## CoCu3 (Pmmm)
PBE results
formation energy from the elements: 0.1 eV per atom

## Pd5La (P6/mmm)
vdW-DF-C09 results
formation energy from the elements: -0.6 eV per atom

## HfYC2 (R-3m)
PBEsol results
formation energy from the elements: -0.5 eV per atom

## Sn4SSeTe2 (Pm)
PET-OMAD-S (machine-learned potential) results
formation energy from the elements: -0.3 eV per atom

## Nb2ZrPb3O9 (Pm)
PBEsol results
formation energy from the elements: -2.2 eV per atom

## LiAgH2 (R-3m)
PBEsol results
formation energy from the elements: -0.1 eV per atom

## Hf2N2S (P-3m1)
SevenNet-l3i5 (machine-learned potential) results
formation energy from the elements: -1.8 eV per atom

## Zn3SeTe2 (P3m1)
PET-OMat-S+D3(BJ) (machine-learned potential) results
formation energy from the elements: -0.5 eV per atom

## 18R-ZnS (R3m)
PBE results
formation energy from the elements: -0.8 eV per atom
experimental value: ZnS (phase not stated): formation enthalpy -49.17 kcal/mol (298 K)

## Cd3F2Br4 (I4/mmm)
PBE results
formation energy from the elements: -1.2 eV per atom

## In2Ga2SbBi3 (Pm)
optB88-vdW results
formation energy from the elements: 0.0 eV per atom

## TiSiO4 (C2)
RPBE results
remark: doubtful: it includes the strain energy of another functional's geometry
formation energy from the elements: -2.7 eV per atom

## VZnNiO4 (Cmcm)
PBE+U results
formation energy from the elements: -1.8 eV per atom

## GeSi5N8 (R-3m)
MACE-MPA-0 (machine-learned potential) results
formation energy from the elements: -0.8 eV per atom

## rock-salt ZnO (Fm-3m)
PBE+D3(BJ) results
formation energy from the elements: -1.3 eV per atom
experimental value: ZnO (wurtzite, P63mc): formation enthalpy -83.2 kcal/mol

## Co9Fe4Y3B2 (P6/mmm)
PBE results
formation energy from the elements: -0.3 eV per atom

## GaScP2O8 (P-4)
r²SCAN results
formation energy from the elements: -2.6 eV per atom

## NiMgO2 (R-3m)
PBEsol results
formation energy from the elements: -1.7 eV per atom

## ZrSnTe4 (P2/m)
LDA results
remark: doubtful: it includes the strain energy of another functional's geometry
formation energy from the elements: -0.4 eV per atom

## Ge2As2Te5 (P3m1), P3m1 order with 14% unlike pairs
MACE-MPA-0 (machine-learned potential) results
remark: doubtful: it includes the strain energy of another functional's geometry
formation energy from the elements: -0.1 eV per atom

## Ba3O2S (I4/mmm)
SevenNet-0 (machine-learned potential) results
formation energy from the elements: -2.3 eV per atom

## Sr2Zr2Se3Te3 (Amm2)
MACE-MPA-0 (machine-learned potential) results
remark: doubtful: it includes the strain energy of another functional's geometry
formation energy from the elements: -1.3 eV per atom

## rock-salt SiC
LDA results
formation energy from the elements: 0.4 eV per atom
experimental value: SiC (β, cubic, F-43m): formation enthalpy -65.3 kJ/mol (298 K)

## WVHf (Imma)
PET-OMat-S (machine-learned potential) results
formation energy from the elements: -0.1 eV per atom